Simulation summary

Calculations on the Ti<sub>i</sub> (q = 0) defect in cubic Ti<sub>6</sub>Sn<sub>2</sub>O (Fm-3m) (36-atom simulation cell) with HSE06 yield a DOS near E<sub>F</sub> (about ±0.4 eV) of 0.645 states/eV per atom.
Calculations on trigonal Hf<sub>2</sub>TaS<sub>4</sub>Te<sub>2</sub> (P3m1) with LDA yield a DOS near E<sub>F</sub> (about ±0.4 eV) of 0.365 states/eV per atom.
Calculations on 1T-PtTe<sub>2</sub> with r2SCAN yield a DOS near E<sub>F</sub> (about ±0.4 eV) of 0.365 states/eV per atom.
Calculations on the Ti<sub>Zr</sub> defect in trigonal Sc<sub>3</sub>ZrGe<sub>2</sub>C<sub>2</sub> (P3m1) (site fraction 1/4) with r2SCAN yield a DOS near E<sub>F</sub> (about ±0.4 eV) of 0.273 states/eV per atom.
Calculations on the Lu<sub>Mn</sub> defect in Heusler Co<sub>2</sub>MnGa (Fm-3m) (site fraction 1/8) with r2SCAN yield a DOS near E<sub>F</sub> (about ±0.4 eV) of 0.812 states/eV per atom, a spin polarisation near the Fermi level of 5.45 %, a total magnetic moment per cell of 31.17 μ_B and a highest spin moment of any atom of 3.063 μ_B.
With PBEsol, we obtain for tetragonal MgYSn<sub>2</sub> (P4/mmm) a DOS near E<sub>F</sub> (about ±0.4 eV) of 0.493 states/eV per atom.
With rMS-RPBEl, we obtain for orthorhombic Zr<sub>4</sub>CoCu<sub>3</sub> (Pmm2) a DOS near E<sub>F</sub> (about ±0.4 eV) of 0.972 states/eV per atom.
With r2SCAN, we obtain for the Al<sub>Co</sub> defect in triclinic Ti<sub>2</sub>CoIn (P-1) (site fraction 1/6) (remark: doubtful: the average over energy may be far from the value at the Fermi level itself, and can even change the other way) a DOS near E<sub>F</sub> (about ±0.4 eV) of 0.768 states/eV per atom.
Calculations on a neutral Al vacancy (next to 8 Al and 4 Ga) in Ga5Al7 (C2/m) (36-atom cell) with r2SCAN yield a DOS near E<sub>F</sub> (about ±0.4 eV) of 0.356 states/eV per atom.
With TM, we obtain for NbMoN2 (P63/mmc) a DOS near E<sub>F</sub> (about ±0.4 eV) of 0.287 states/eV per atom.
With TM, we obtain for the Hg<sub>Al</sub> defect in tetragonal TiNbMoAl (P4mm) (site fraction 1/8) a DOS near E<sub>F</sub> (about ±0.4 eV) of 0.597 states/eV per atom.
With v2-sregTM, we obtain for β-NiAl a DOS near E<sub>F</sub> (about ±0.4 eV) of 0.455 states/eV per atom.
Calculations on a neutral vanadium-on-tungsten antisite in rhombohedral Ta<sub>2</sub>V<sub>3</sub>W (R-3m) (24-atom simulation cell) with HSE06 yield a DOS near E<sub>F</sub> (about ±0.4 eV) of 0.711 states/eV per atom.
Calculations on the Hf<sub>Pu</sub> defect in cubic PuRu<sub>3</sub>C (Pm-3m) (with 25% hafnium) with WC yield a DOS near E<sub>F</sub> (about ±0.4 eV) of 1.357 states/eV per atom, a spin polarisation near the Fermi level of 70.42 %, a total magnetic moment per cell of 11.66 μ_B and a highest spin moment of any atom of 4.244 μ_B.
With PBEsol, we obtain for the Ba<sub>La</sub> defect (12-fold site) in monoclinic La<sub>3</sub>PdCu<sub>3</sub> (C2) (site fraction 1/15) a DOS near E<sub>F</sub> (about ±0.4 eV) of 0.840 states/eV per atom.
Calculations on the Pd<sub>Pt</sub> (q = 0) defect (next to 4 Pd and 8 Pt) in tetragonal Pt<sub>6</sub>PdNi (P4/mmm) (32-atom simulation cell) with BEEF-vdW yield a DOS near E<sub>F</sub> (about ±0.4 eV) of 1.445 states/eV per atom, a spin polarisation near the Fermi level of -20.26 %, a total magnetic moment per cell of 7.223 μ_B and a highest spin moment of any atom of 0.789 μ_B.
With r2SCAN, we obtain for the Ru<sub>Zr</sub> defect in CdI2-type ZrTe<sub>2</sub> (site fraction 1/9) a DOS near E<sub>F</sub> (about ±0.4 eV) of 0.324 states/eV per atom.
With HSE12s, we obtain for the Hf<sub>Sc</sub> defect (11-fold site) in trigonal Sc<sub>6</sub>RuP<sub>2</sub> (P31m) (site fraction 1/18) a DOS near E<sub>F</sub> (about ±0.4 eV) of 0.604 states/eV per atom.
Calculations on monoclinic ordered BaSn<sub>0.5</sub>Ge<sub>0.5</sub> (P2<sub>1</sub>/m) with rev-vdW-DF2 yield a DOS near E<sub>F</sub> (about ±0.4 eV) of 0.530 states/eV per atom.
With r²SCAN-L, we obtain for orthorhombic CaPdAuAl<sub>2</sub> (Fmm2) a DOS near E<sub>F</sub> (about ±0.4 eV) of 0.488 states/eV per atom.
With r2SCAN, we obtain for the V<sub>Pd</sub> (q = 0) defect (site 3 of 3) in tetragonal FePd<sub>3</sub> (I4/mmm) (32-atom simulation cell) a DOS near E<sub>F</sub> (about ±0.4 eV) of 0.640 states/eV per atom, a spin polarisation near the Fermi level of -40.94 %, a total magnetic moment per cell of 34.39 μ_B and a highest spin moment of any atom of 3.591 μ_B.
Calculations on the Te<sub>Se</sub> (q = 0) defect (site 2 of 4) in triclinic TaMo<sub>3</sub>Se<sub>4</sub>Te<sub>4</sub> (P1) (24-atom simulation cell) with r²SCAN+SOC yield a DOS near E<sub>F</sub> (about ±0.4 eV) of 0.265 states/eV per atom.
Calculations on monoclinic Ti<sub>7</sub>PtC<sub>5</sub> (Cm) (closely spaced dopants) with r2SCAN yield a DOS near E<sub>F</sub> (about ±0.4 eV) of 0.499 states/eV per atom and a pair binding energy (negative = bound) of 0.848 eV.
With r²SCAN+SOC, we obtain for the V<sub>Pd</sub> (q = 0) defect in trigonal Rh<sub>2</sub>Pd (P-3m1) (27-atom simulation cell) a DOS near E<sub>F</sub> (about ±0.4 eV) of 1.500 states/eV per atom.